H loss from adsorbed CH3OH to give CH2OH* and H* on Mo(110) after preadsorption of 2.3 C5H5 per nm², 1.75 nm² cell / harmonic transition-state theory on rev-vdW-DF2 (remark: this method missed its lab check on clean surfaces' barriers) / decadic logarithm of the forward rate coefficient in s⁻¹ at 200 °C: 6.2 / decadic logarithm of the forward rate coefficient in s⁻¹ at 300 °C: 7.3 / decadic logarithm of the forward rate coefficient in s⁻¹ at 400 °C: 8.1 / log10(k_rev/s⁻¹) at 300 °C, per site at unit coverages: 2.2
the reaction Rh(CH2CHCHCH2)(Cp)* → Rh(CH2CHCHCH2)* + (Cp)* on Rh(111) / harmonic transition-state theory on r2SCAN+rVV10//rev-vdW-DF2 (remark: the same calculation in rev-vdW-DF2 missed its lab check on barriers; the saddle has no imaginary mode on a rigid slab; the slab's lower magnetic state isn't used) / decadic logarithm of the forward rate coefficient in s⁻¹ at 200 °C: 12.3 / decadic logarithm of the forward rate coefficient in s⁻¹ at 300 °C: 12.3 / decadic logarithm of the forward rate coefficient in s⁻¹ at 400 °C: 12.3 / log10(k_rev/s⁻¹) at 300 °C, per site at unit coverages: 6.5 / log10 of the probability of reaction per surface impingement from the gas at 300 °C: 0.0
reaction Ni(CH2CHCH2)(Cp)* + O* → Ni(cyclo[CCHCHCHCH])(CH2CHCH2)* + OH* on Ni(111) / harmonic transition-state theory on rev-vdW-DF2 (remark: this method missed its lab check on barriers; a lower minimum lies just before the saddle) / common logarithm of the rate constant of the forward reaction in s⁻¹ per site, at 200 °C and unit coverages: 2.7 / common logarithm of the rate constant of the forward reaction in s⁻¹ per site, at 300 °C and unit coverages: 4.5 / common logarithm of the rate constant of the forward reaction in s⁻¹ per site, at 400 °C and unit coverages: 5.8
Al(CH3CH(CH2)CH3)3F* decomposition to Al(CH3CH(CH2)CH3)3* + F* on the Al termination of RuAl(100) / harmonic transition-state theory on rev-vdW-DF2 (remark: this method missed its lab check on barriers; only an estimate, as no saddle converged) / decadic logarithm of the forward rate coefficient in s⁻¹ at 200 °C: -5.0 / decadic logarithm of the forward rate coefficient in s⁻¹ at 300 °C: -1.6 / decadic logarithm of the forward rate coefficient in s⁻¹ at 400 °C: 0.7 / log10(k_rev/s⁻¹) at 300 °C, per site at unit coverages: 3.3
CHOH* -> COH* + H* on IrSi(011) with Si termination, in the b < a < c setting / harmonic transition-state theory on r2SCAN+rVV10//rev-vdW-DF2 (remark: the same calculation in rev-vdW-DF2 missed its lab check on barriers) / decadic logarithm of the forward rate coefficient in s⁻¹ at 200 °C: 1.4 / decadic logarithm of the forward rate coefficient in s⁻¹ at 300 °C: 3.5 / decadic logarithm of the forward rate coefficient in s⁻¹ at 400 °C: 4.9 / log10(k_rev/s⁻¹) at 300 °C, per site at unit coverages: 3.7
reaction Ru(CH2CHCH2)(CH2CHCH)(cod)* → Ru(CH2CHCH2)(cod)* + CH2CHCH* on Ru(0001), cod: 1,5-cyclooctadiene / harmonic transition-state theory on r2SCAN+rVV10//rev-vdW-DF2 (remark: the same calculation in rev-vdW-DF2 missed its lab check on barriers) / decadic logarithm of the forward rate coefficient in s⁻¹ at 200 °C: 5.7 / decadic logarithm of the forward rate coefficient in s⁻¹ at 300 °C: 7.2 / decadic logarithm of the forward rate coefficient in s⁻¹ at 400 °C: 8.2 / log10(k_rev/s⁻¹) at 300 °C, per site at unit coverages: 4.6
CH3CHCH2(ads) → CH2CHCH2(ads) + H(ads) on RhAl(110) with mixed Al/Rh termination / harmonic transition-state theory on r2SCAN+rVV10//rev-vdW-DF2 (remark: the same calculation in rev-vdW-DF2 missed its lab check on barriers) / decadic logarithm of the forward rate coefficient in s⁻¹ at 200 °C: 7.2 / decadic logarithm of the forward rate coefficient in s⁻¹ at 300 °C: 8.2 / decadic logarithm of the forward rate coefficient in s⁻¹ at 400 °C: 8.8 / log10(k_rev/s⁻¹) at 300 °C, per site at unit coverages: 5.9 / log10 of the probability of reaction per surface impingement from the gas at 300 °C: 0.0
bond scission in COH* to give OH* and a carbon adatom on the Ru/Si-terminated (110) facet of RuSi in its CsCl-type phase / harmonic transition-state theory on optB88-vdW//rev-vdW-DF2 (remark: the same calculation in rev-vdW-DF2 missed its lab check on barriers; the surface itself rearranges) / decadic logarithm of the forward rate coefficient in s⁻¹ at 200 °C: 3.4 / decadic logarithm of the forward rate coefficient in s⁻¹ at 300 °C: 5.1 / decadic logarithm of the forward rate coefficient in s⁻¹ at 400 °C: 6.2